{"compound": "Ti3CrN4", "space_group": "Pmmm", "system": "W substituting for Ti (site 2 of 2), 1 in 12", "method": "HSE06", "average DOS within approximately ±0.4 eV of the Fermi level [states/eV per atom]": 0.227, "spin polarization near the Fermi level [%]": -5.62, "maximum site-projected spin moment [μB]": 2.478}